Simulation summary

## hexagonal La2O3 [P-3m1], Fe on La's site, charge 0, spin 5/2, about C3v symmetry, nucleus: La with 7 O at 2.33 to 2.74 Å, 3.36 Å from the atom with the most spin, mean of 3 alike
DD-PBE0 on HSE06 geometries results
remark: hardly checked against measurements for such a metal; the isotropic part lacks core polarization
¹³⁹La isotropic hyperfine coupling constant: 5.96 MHz
lanthanum-139 axial hyperfine parameter b (with A∥ = a + 2b): 0.71 MHz